Computed values

surface-fluorinated (-111)-oriented monoclinic HfO2 (fluorine areal density 18.3 nm⁻²), surface Hf atom (bonded to 4 F and 4 O; 2.2 Å below the adsorbate-free surface's top heavy atom) beside intact adsorbed HNMe2, at a coverage of 0.76/nm² by HSE06 ΔSCF on r²SCAN+rVV10 geometries (remark: its lab check passed, but had no case like this; the surface is metastable, as it has a lower form; a bond of the surface opens; less sure for a transition metal in a compound) -> EB(Hf 4f7/2) − EB(substrate Hf 4f7/2) 0.99 eV